Calculations on the point defect Ir_Nb (site 1 of 3) in niobium(IV) selenide (space group P-6m2, no. 187) (1/12 substitution) with HSE06+D3(BJ) yield a substitution energy of 1.43 eV.

Calculations on the Pd3 Rh1 Sc4(1 1 0) surface (space group P4/mmm, no. 123) (6.8 Å thick layer) with DFT (r2SCAN) yield a computed energy gap of 0.00 eV.

With r2SCAN+D3(BJ), we obtain for the point defect Zr_i[0] in As4 Ti4 Zr3 (space group Immm, no. 71) (33-site supercell) a mean density of states in a window of roughly ±0.4 eV centred on E_F of 0.548 states/eV per atom.

With DFT (r2SCAN), we obtain for the (110) surface of Ti2RuNiSb2 (space group I-42d) (8.5 Å film) a computed minimum direct band gap of 0.244 eV.

With DD-r2SCANH, we obtain for Pb substituting for Sr in alpha-SrCN2 (space group Pnma) (1 in 8) a computed width of the largest electronic gap close to E_F of 5.512 eV and a computed electronic gap between occupied and empty levels of 5.512 eV.

With DFT (r2SCAN), we obtain for the point defect Al_i[0] in Al1 In1 La14 (space group P4/mmm, no. 123) (32-atom simulation cell, with respect to the elemental phases) a formation energy E_f of -0.57 eV.

With DFT-PBEsol, we obtain for Ge substituting for Ga (next to 3 As and 1 P) in Ga2AlPAs2 (space group C2) (1 in 12) (remark: doubtful) a substitution energy of 1.29 eV.

With hybrid DFT (HSE06), we obtain for a (0001) thin film of Cu2 Sn3 (about 8 Å thick, with silver in place of the outermost copper) a computed energy gap of 0.00 eV.

Calculations on an atomically thin sheet of Al1 Cl1 S1 with HSEsol yield a computed width of the largest electronic gap close to E_F of 4.681 eV and a computed electronic gap between occupied and empty levels of 4.681 eV.

With DFT (r2SCAN), we obtain for Zr4C2O (space group C2/m) a cell volume per atom of 14.5 A^3/atom.

With DFT-PBEsol, we obtain for As1 Mg1 Sb3 Sr4 Zn1 (space group Cm, no. 8) a directionally averaged hole effective mass (harmonic mean) of 0.281 m_e and an energy relative to the composition-weighted average of Sr4MgZnSb4 and Sr4MgZnAs4 in their Cm forms of -2.510 meV per atom.

With DFT (r2SCAN), we obtain for a (010) thin film of Ac1 La1 S4 (about 8 Å thick, orientation given in the ordered crystal's axes, with scandium in place of the outermost actinium) a computed energy gap of 1.34 eV.